{"compound": "reaction N2H4* → 2 NH2* on Ru(10-15) precovered with 1.2 dmbd per nm²", "system": "1.69 nm² cell, dmbd: 2,3-dimethylbutadiene", "method": "optB88-vdW//rev-vdW-DF2", "remark": "the same calculation in rev-vdW-DF2 missed its lab check on clean surfaces' barriers; the clean surface's cell may differ in width", "ΔE_a,app (covered − clean), with gas-phase reference states [eV]": 0.28}